DFT results

reaction CoCp(CO)2* + O* → Co(CO)2* + cyclo[CH(O)CHCHCHCH]* on Co(0001) | RPBE//rev-vdW-DF2 (remark: the path may rise further; a lower path, on which other bonds change too, may exist; only an estimate, as no saddle converged) | reaction barrier referenced to the separately adsorbed reactants: 3.54 eV
a shorted capacitor of polar (Pca21) Hf0.5Zr0.5O2 (001) between Ti-ended TiN(111) electrodes, 8 cation planes thick, ordered alloy, rock-salt TiN strained to fit the film, abrupt single-domain model, polarization counted from cubic fluorite, with 1/2 H added for each outermost cation at its top interface, polarized away from the top interface | r²SCAN+rVV10 (remark: not checked against measurements; the film became distorted at an interface; the reference film became distorted at an interface; includes any change in the interface's reconstruction) | ΔE relative to the stoichiometric interface, H₂ reference at 0 K, uncorrected: -0.61 eV per H added
Ni (Fm3̄m), bound vacancy–sulfur pair, ferromagnetic host with equilibrated vacancies, in 1 bar H₂S + 1 bar H₂, compound phases excluded | r²SCAN on rescaled RPBE geometries (remark: not checked against measurements; this functional tends to overestimate metals' moments) | base-10 logarithm of the solid solubility of sulfur at 100 °C in atoms per matrix atom: -11.1 | base-10 logarithm of the solid solubility of sulfur at 400 °C in atoms per matrix atom: -6.4 | base-10 logarithm of the solid solubility of sulfur at 800 °C in atoms per matrix atom: -4.1
amorphous indium-zinc oxide (5:1 In:Zn), In atom (bonded to 5 O; 3.76 Å from the defect) at an O vacancy (charge 0; the missing O was bonded to 3 In; nearest metals In at 1.7 Å, In at 1.8 Å, In at 2.1 Å, In at 3.5 Å and In at 3.8 Å) | r²SCAN (remark: such values missed their lab check, which had only other elements; a learned potential made the glass; it may ionize in a larger cell; the sign means little, as η is near 1) | indium-115 quadrupolar coupling C_Q: -77 MHz | asymmetry ηQ of the quadrupole coupling tensor: 0.95
HF-induced splitting of the Si–N bond in a water-solvated silicon nitride cluster (Si(OH)₃-NHSiH₃), etchant at 1 mol/L, no additional explicit waters, associative path | ωB97M-V/C-PCM//B3LYP-D4 (remark: this method missed its lab check; ωB97M-V's Si-N barriers are far below those from measured etch rates) | Gibbs free energy of activation ΔG‡ at 25 °C for the greatest climb from the reactants or any previously reached minimum: 53.7 kJ mol⁻¹ | log₁₀(k_TST/s⁻¹) per bond (25 °C, [etchant] = 1 M): 3.4
amorphous gallium-zinc oxide (5:1 Ga:Zn), O atom (neighbours Ga at 1.84 Å (which has 4 O), Ga at 1.87 Å (4 O), Ga at 1.88 Å (5 O); 1.93 Å from the defect) at an O vacancy (charge +2; the missing O was bonded to 3 Ga; nearest metals Ga at 2.0 Å, Ga at 2.1 Å, Ga at 2.7 Å, Ga at 2.9 Å and Ga at 3.3 Å) | r²SCAN with half a core hole (remark: such values missed their lab check; a learned potential made the glass; includes a lasting rearrangement of the glass) | O K-edge NEXAFS onset shift referenced to the same atom without the defect: 0.53 eV | O K-edge NEXAFS centroid shift referenced to the same atom without the defect: 0.14 eV
bare (101̄0)-oriented AlN surface, ordered monolayer of the carboxylic acid C12H24O2 (R-COOH → RCOO* + H*, R = undecyl, H* on a surface anion) | rev-vdW-DF2 (remark: this kind of calculation missed its lab check) | grafting density giving the lowest per-molecule energy (of 2.59, 3.24 and 4.32): 3.24 molecules/nm²
WSi₂ (I4/mmm), W excess of 0.2 at.% | r²SCAN + transition-state theory with r²SCAN vibrations (remark: this method missed its lab check on diffusion in compounds; a lower path may exist; uses lower magnetic states in which it wasn't relaxed; may not be converged with the cell's size) | Arrhenius activation energy of the c-axis mass-transport diffusion coefficient of complete formula units (not a tracer coefficient) at 300 °C: 3.47 eV | common logarithm of the c-axis net-transport diffusivity (not the tracer value) of whole formula units in cm²/s at 100 °C: -50.2 | common logarithm of the c-axis net-transport diffusivity (not the tracer value) of whole formula units in cm²/s at 300 °C: -33.8 | common logarithm of the c-axis net-transport diffusivity (not the tracer value) of whole formula units in cm²/s at 400 °C: -29.3 | c-axis Arrhenius prefactor of the net-transport diffusivity of formula units, non-tracer: 0.0005 cm²/s | c-axis activation volume for net diffusive transport of whole formula units (not tracer diffusion): 0.34 atomic volumes
monoclinic ZrO₂ (P2₁/c), Pb_Zr, charge +1, spin 1/2, about C1 symmetry, nucleus: Zr with 7 O at 2.08 to 2.23 Å, 2.08 Å from the atom with the most spin | PBEsol on HSE06 geometries (remark: the isotropic part is numerically unsure by about 3 MHz; the isotropic part lacks core polarization) | isotropic ⁹¹Zr HFCC: 10.7 MHz
MeOH adsorbed on bare diamond(100), with symmetric dimers (2×1), coverage 0.99 per nm², reacted: split into CH3O (on C) and H (on C), 1 O-H bond opened | rev-vdW-DF2//r²SCAN+rVV10 (remark: the same calculation in r2SCAN+rVV10 missed its lab check; other products may be lower) | reactive adsorption energy relative to the gas-phase molecule (negative = exothermic): -3.29 eV
reaction Sc(Me-amd)Cp2* → Sc(CH3NC(CH3)NCH2)Cp2* + H* on Al/Sc-terminated Al3Sc(111) precovered with 10.3 Sc per nm², 2.03 nm² cell, Me-amd: N,N'-dimethylacetamidinate | RPBE//rev-vdW-DF2 (remark: the program warned about an electronic state; an adsorbate's ring lies on the surface, and has nearly left its metal; an adsorbed state may be short-lived; it may split as it lands; further bonds break past the saddle) | barrier height from the adsorbed reactant to the transition state: 0.16 eV
clean amorphous HfO₂ surface, etch step *HfBr3 + HBr(g) → *HfBr3-Br + H (on 1 O), where Br is shared with Hf and Hf (HBr splitting its H-Br bond; once the site has reacted with 3 HBr), 1.19 nm² slab cell | r²SCAN+rVV10 (remark: not checked against measurements; a surface atom is also pulled from its site; one patch of a glass that a learned potential made; other bonds change too; the product isn't quite the equation's) | energy of the product relative to the separated reactants: -1.48 eV
uncovered MgO (100) crystal face, etch step *Mg + *OH + HBr(g) → *Mg-Br + H2O(g) (HBr turning OH into H2O; once the site has reacted with 1 HBr), A_cell = 1.41 nm² | HSE06-D3(BJ)//r²SCAN+rVV10 (remark: not checked against measurements; a barrierless path may exist; a higher saddle may lie on the way; includes a rearrangement after desorption) | overall energy barrier (largest increase from any state to a subsequent one, including desorption): 1.06 eV
reaction Al(N(CH3)2)3* → Al(N(CH3)2)2* + N(CH3)2* on Al-terminated RuAl(100) precovered with 1.9 (EtCp) per nm², slab cell with a surface area of 1.61 nm² | r²SCAN+rVV10//rev-vdW-DF2 (remark: the same calculation in rev-vdW-DF2 missed its lab check on clean surfaces' barriers; the layer has a lower arrangement that the search missed; the layer rearranges into a higher form than its reference, and a lower one may exist; the search may have missed a lower arrangement of the layer) | apparent activation energy relative to the gas-phase reactant: -1.32 eV | transition-state energy relative to that on the clean surface, both referenced to the gas phase: 0.87 eV
wurtzite AlN with Mg on 16.7% of the cation sites and Si on 16.7% of the cation sites, (0001) film at -3% biaxial strain, one quasi-random Al32Mg8Si8N48 cell, uniform polarization reversal through the layered hexagonal structure | LDA (remark: the same calculation in r2SCAN+rVV10 missed its lab check; real films switch at far lower fields) | intrinsic coercive field for forward switching, from the steepest slope of the energy path: 51.3 MV/cm | Ec,int from the path's maximum slope, backward direction: 52.5 MV/cm
the transition state for diffusion of N into the Al/Ni-terminated NiAl(110) surface, the most weakly bound atom of an adsorbed layer of 10.0 N atoms/nm² (7 per cell), with the others left on the surface, between its most stable site on the surface and that up to 2.15 Å deep | rev-vdW-DF2 (remark: the layer reconstructs the surface, and other reconstructions may be lower) | N local-mode frequency, lower of two normal to the migration path, host frozen: 508 cm⁻¹ | frozen-host vibration frequency of the nitrogen atom for the harder of its two modes transverse to the path: 646 cm⁻¹
a single Ni adatom at an A step (with a square microfacet) of Rh(111) | transition-state theory on RPBE with PBEsol's prefactor (remark: the same calculation in r2SCAN+rVV10 missed its lab check on barriers) | Γ_hop per path for step descent at 25 °C: 75000 s⁻¹ | Γ_hop per path for step descent at 100 °C: 2.5e+06 s⁻¹ | Γ_hop per path for step descent at 250 °C: 1.3e+08 s⁻¹ | Γ_hop per path for step descent at 400 °C: 1.2e+09 s⁻¹
a-InGaZnO (In:Ga:Zn = 3:2:1), In atom (bonded to 6 O; 3.51 Å from the defect) at an O vacancy holding one H (charge +1; as H on metal; the missing O was bonded to 1 Ga and 3 Zn; nearest metals Ga at 1.8 Å, Zn at 2.1 Å, Zn at 2.4 Å, Zn at 2.5 Å and In at 3.2 Å) | r²SCAN (remark: not checked against measurements; a learned potential made the glass; without the cell's charged background, about 0.2 eV higher per unit of positive charge; with the core hole its sign may differ) | In 1s binding energy shift without final-state effects, relative to the In average in the defect-free film: -0.01 eV | change in the atom's initial-state In 1s binding energy on introducing the defect: -0.03 eV
rutile SnO₂ (P4₂/mnm), Os_Sn, charge +1, spin 3/2, about D2h symmetry, nucleus: Sn with 6 O at 2.05 to 2.11 Å, 3.21 Å from the atom with the most spin, mean of 2 alike | r²SCAN on HSE06 geometries (remark: the isotropic part lacks core polarization) | a_iso(¹¹⁹Sn): -254 MHz | ¹¹⁹Sn dipolar hyperfine coupling T (A∥ = a_iso + 2T): -6.28 MHz
NH₂/NH-terminated β-Si₃N₄(0001) (6.0 NH₂ nm⁻², 6.0 NH nm⁻²), reaction N-H* + CoCp(CO)2 → N-Co(CO)2* + CpH (first ligand exchange), in-plane supercell area 1.50 nm² | r²SCAN+rVV10 | ZPE contribution to the surface reaction barrier Ea, referenced to the adsorbed reactant: -0.14 eV | zero-point energy correction to the transition-state energy relative to the separated reactants: -0.14 eV | zero-point energy correction to the adsorption energy before reaction: 0.01 eV | ZPE contribution to the overall reaction energy, with reactants and products both at infinite separation: -0.09 eV
IrO₂ (P4₂/mnm), iron interstitial migration | r²SCAN | Bader charge of Fe in the lowest-energy configuration: 1.44 e | magnetic moment of Fe in the lowest-energy state: 3.49 μ_B | relaxation volume in the lowest-energy state: 11.7 Å3 | minimum Fe-O distance in the ground state: 1.94 angstrom | minimum Fe-Ir distance in the ground state: 2.49 angstrom
the gas-phase protolysis Ga(C2H5)3 + PH3 → Ga(C2H5)2(PH2) + C2H6 | r²SCAN-D4//ωB97X-D3(BJ) | enthalpy change of the reaction at 298 K: -74.8 kJ mol⁻¹
A-La₂O₃, C_O, overall spin moment 1 μB when the defect charge is +3, 2 μB when it is +2, metastable arrangement when it is +3 | r²SCAN (remark: one charge is never the lowest (negative U)) | ΔQ (+3/+2): 3.08 amu^½ Å | maximum displacement of any atom between the q = +3 and q = +2 geometries: 0.14 angstrom
Σ = 9 (552)_1/(1̄1̄2)_2 asymmetrical tilt boundary about [11̄0] in f.c.c. iridium | r²SCAN (remark: not checked against measurements) | ideal work of separation referenced to relaxed pristine surfaces: 4.48 J m⁻² | ideal work of cleavage of the bulk crystal on the GB planes: 5.91 J m⁻²